First-principles data

r²SCAN gives an extra Cl atom in amorphous Ru50Ta50 (in one cell, at the highest saddle of the easiest endless path, with nearby atoms Ru 2.24, Ta 2.32, Ta 2.36, Ta 2.37, Ru 2.68, Ta 2.92 Å away) (remark: a learned potential made the glass; no mode is imaginary here, as the unstable one also moves the host) a vibrational frequency of Cl in the fixed host (lowest of three modes) of 214 cm⁻¹, a vibrational frequency of Cl in the fixed host (middle of three modes) of 367 cm⁻¹ and a vibrational frequency of Cl in the fixed host (highest of three modes) of 416 cm⁻¹.
harmonic transition-state theory on RPBE//rev-vdW-DF2 gives the reaction SiCl2OC(CH3)(CHC(CH3)(O))* → SiClOC(CH3)(CHC(CH3)(O))* + Cl* on Ni/Si-terminated NiSi(010) (axes b < a < c) a log10 of the forward rate constant in s⁻¹ (200 °C) of 7.3, a log10 of the forward rate constant in s⁻¹ (300 °C) of 8.2, a log10 of the forward rate constant in s⁻¹ (400 °C) of 8.8 and a log10 of the backward rate constant in s⁻¹ (300 °C, per site at unit coverages) of 5.2.
r²SCAN gives AlN, layered hexagonal, buckling suppressed by constraint, cation-site dopants Mg (25%) and Zr (25%) (zero pressure, one Al24Mg12Zr12N48 SQS) (remark: not checked against measurements) an energy relative to the wurtzite phase of 51.9 meV per formula unit.
r2SCAN + one-dimensional multiphonon theory with HSE06 coupling predicts that Bi on Si's site in alpha-quartz SiO2 in P3221 (net spin 1 μB at charge 0 and 0 μB at charge -1) (remark: one vibration describes it poorly; other routes probably dominate; such values missed their lab check badly, and real capture can be far faster) has a direct multiphonon capture cross-section at 300 K (hole capture at charge -1) of 1.1e-18 cm².
r2SCAN on r2SCAN+rVV10 geometries gives the reaction Si-N + NH3 → Si-NH2 + H-N of one molecule with one Si-N bond in hydrogenated amorphous silicon nitride (a-SiN:H, 20 at.% H, Si44N62H26 supercell) (at one Si–N bond (1.78 Å) chosen for its low-lying transition state, where the attacked Si has 1 H and 3 N neighbors and the leaving N has 3 Si, at 107° and 120° to the bond) (remark: the same calculation in r2SCAN+rVV10 missed its lab check on reaction energies; the glass is a bond-switching model) a reaction energy (from the free gas and the empty glass, negative if favourable) of -0.45 eV.
r2SCAN molecular dynamics predicts that the recoil ejection of Si from the surface of p(2×2) asymmetric-dimer model of clean Si(100) (kick 50° from the outward normal at a random open azimuth to the Si atom, which has 3 Si-Si bonds to the surface and is outermost, 1.18 nm² cell at 0 K, one trajectory after a recoil of 14.27 eV) has a force pulling the Si back (at 8.31 fs) of 1.24 eV/Å, a force pulling the Si back (at 17.1 fs) of 2.16 eV/Å, a force pulling the Si back (at 26.47 fs) of 2.29 eV/Å, a force pulling the Si back (at 37.39 fs) of 1.88 eV/Å, a force pulling the Si back (at 50.84 fs) of 1.73 eV/Å and a force pulling the Si back (at 69.37 fs) of 1.62 eV/Å.
r²SCAN gives a Ga atom (bonded to 4 O at 1.84 to 1.89 Å) (the higher in coupling of 2 such) in In-Ga-Zn oxide (amorphous, 2:1:3 metal atomic ratio) (sample 2, generated by quenching, no defect introduced) (remark: such values missed their lab check; a learned potential made the glass) a quadrupole coupling C_Q of ⁷¹Ga of 15.5 MHz and a field-gradient asymmetry η of 0.39.
LC-ωPBE-D3(BJ)/SMD//B3LYP-D4 with no outer waters gives the aqueous conversion of [TaOF3(OH)(H2O)]⁻ (distorted octahedral, singlet) to [TaOF3(OH)]⁻ (square pyramidal, singlet) (reaction balanced with liquid water) (remark: not checked against measurements) a standard Gibbs energy change at 25 °C of 9.8 kJ/mol.
ωB97M-V//ωB97X-D3(BJ) gives gaseous SI (name: sulfur monoiodide) an adiabatic ionization energy of 9.06 eV.
DD-RSH-CAM gives Na in an interstitial position in MgAl2O4 spinel (remark: a lower state may be missing; this method missed its lab check) a highest stable charge of 1 e and a lowest stable charge of 0.00 e.
PBEsol ΔSCF on r2SCAN+rVV10 geometries predicts that a Cl atom (in Cl3Ti; bonded to Ti, and to Ga of the surface) of the adsorbed product of the step O-H* + TiCl4 → O-TiCl3* + HCl on amorphous InGaZnO4 surface with OH at an areal density of 6.9 nm⁻² (θ = 0.86 nm⁻²) (remark: its lab check passed, but had no case like this; one small patch, and a learned potential made the glass; the surface is metastable, as it has a lower form; the product may have lower forms) has a core-level Cl 2p3/2 binding energy (from the vacuum level of the adsorbate-free surface, calibrated to one measured line) of 204.06 eV.
RPBE//rev-vdW-DF2 predicts that the fragmentation of surface-bound Ni(cyclo[C(CHCH3)CHCHCHCH]) into Ni and cyclo[C(CHCH3)CHCHCHCH] adsorbates on the (110) face of NiAl (Al/Ni-terminated) (remark: this method puts whole depositions too far uphill) has a reaction energy (each species adsorbed separately) of 1.38 eV.
B2GP-PLYP-D3(BJ)//ωB97X-D3(BJ) gives the Si(SiCl3)Cl2 + SiCl3 dissociation channel of the isolated Si3Cl8 molecule (parent molecule: octachlorotrisilane) (remark: not checked against measurements) a bond dissociation energy at 0 K of 3.22 eV.
rev-vdW-DF2 predicts that the band of the rock of NH2 bonded to Si (mixed with the motion of the slab's own bonds; the higher in wavenumber of 2 such; one mode per cell) on a-Si2N2O with NH2, OH and NH surface densities of 1.7, 3.4 and 3.4 nm⁻² (1.2 nm² surface cell) (remark: not checked against measurements; one small patch, and a learned potential made the glass) has an infrared intensity (per cell, field normal to the surface) of 0.1 km/mol.
ωB97X-D3(BJ) predicts that gaseous GeMe3(OH) (name: hydroxytrimethylgermane) has a shortest Ge-C distance (center to ligand) of 1.938 Å, a longest Ge-C distance (center to ligand) of 1.948 Å, a Ge-O distance of 1.798 Å, a smallest C-Ge-C angle of 111 degrees, a largest C-Ge-C angle of 112 degrees and a smallest C-Ge-O angle of 104 degrees.
LDA gives a stack of MoS2, WS2 and WS2 (bottom to top) in AbA BcB AbA stacking (sites lettered from the bottom, anions in capitals, strained to a common lattice) (remark: not checked against measurements) a calculated band gap of 1.00 eV.